Compound	Case	Functional	Remark	Result
amorphous Al₂O₃ surface bearing 7.2 OH groups per nm²	reaction [C8H17O3P]H* + MoO2Cl2 → [C8H17O3P]MoO2Cl* + HCl at a full inhibitor layer of octylphosphonic acid (bound by OctPO3H2 → OctPO3H2*; 4.5 per nm²), at a gas pressure of 10 Pa, in a 1.11 nm² simulation cell	transition-state theory on HSE06-D3(BJ)//r²SCAN+rVV10	not checked against measurements; a chelated product may be lower; from a constrained structure, not a true saddle; one patch of a glass that a learned potential made; the constraint may raise the top; the products lie above the transition state; the reference layer relaxed to a lower form; the slab has a lower form; with estimated vibrations	base-10 logarithm of the per-site net rate in s⁻¹ at 250 °C, assuming no competing reactions -10.0; base-10 logarithm of the per-site net rate in s⁻¹ at 400 °C, assuming no competing reactions -7.8; base-10 logarithm of the per-site net rate in s⁻¹ at 550 °C, assuming no competing reactions -6.4
clean Cu(111) surface	reaction Ru(chd)(CO)3 → Ru(CO)3* + chd* (Ru(chd)(CO)3 = tricarbonyl(1,3-cyclohexadiene)ruthenium) at a full inhibitor layer of pyridine (bound by pyridine → C5H4N* + ½ H2; 4.7 per nm²), at a gas pressure of 10 Pa, in a 1.48 nm² simulation cell	transition-state theory on optB88-vdW//r²SCAN+rVV10	not checked against measurements; a surface atom is drawn up, over an unknown barrier; from a constrained structure, not a true saddle; the final products' energy is unknown; with estimated vibrations	base-10 logarithm of the per-site net rate in s⁻¹ at 150 °C, assuming no competing reactions -33.0; base-10 logarithm of the per-site net rate in s⁻¹ at 250 °C, assuming no competing reactions -26.7; base-10 logarithm of the per-site net rate in s⁻¹ at 350 °C, assuming no competing reactions -22.4
(2×1)-reconstructed Si(100) with each dimer capped by one OH and one H (OH groups all on the same side of the row)	reaction O-H* + Ru(tmm)(CO)3 → O-Ru(CO)3(tmm·H)* (Ru(tmm)(CO)3 = tricarbonyl(trimethylenemethane)ruthenium) at a full inhibitor layer of (dimethylamino)trimethylsilane (bound by SiMe3(NMe2) + H* → SiC3H9* + C2H7N; 3.4 per nm²), less one molecule per cell,, at a gas pressure of 10 Pa, in a 1.18 nm² simulation cell	transition-state theory on rev-vdW-DF2//r²SCAN+rVV10	not checked against measurements; the product can fall back, so it assumes a further step that takes 1 s; with estimated vibrations	base-10 logarithm of the per-site net rate in s⁻¹ at 150 °C, assuming no competing reactions -18.4; base-10 logarithm of the per-site net rate in s⁻¹ at 250 °C, assuming no competing reactions -17.5; base-10 logarithm of the per-site net rate in s⁻¹ at 350 °C, assuming no competing reactions -16.9
bare TiN(100) slab	reaction Ru(EtCp)(NC4H4) → C11H12NRu* + H* (by C-H scission, with the H going to the surface's N; Ru(EtCp)(NC4H4) = (ethylcyclopentadienyl)(pyrrolyl)ruthenium), at a gas pressure of 10 Pa, in a 1.16 nm² simulation cell	transition-state theory on optB88-vdW//r²SCAN+rVV10	r2SCAN+rVV10 missed its lab check on sticking probabilities; a lower, reacted state exists; crowded by its periodic images; the product can fall back, so it assumes a further step that takes 1 s; with estimated vibrations	base-10 logarithm of the per-site net rate in s⁻¹ at 150 °C, assuming no competing reactions -9.3; base-10 logarithm of the per-site net rate in s⁻¹ at 250 °C, assuming no competing reactions -7.6; base-10 logarithm of the per-site net rate in s⁻¹ at 350 °C, assuming no competing reactions -7.7; base-10 logarithm of the per-site net rate in s⁻¹ at 450 °C, assuming no competing reactions -8.6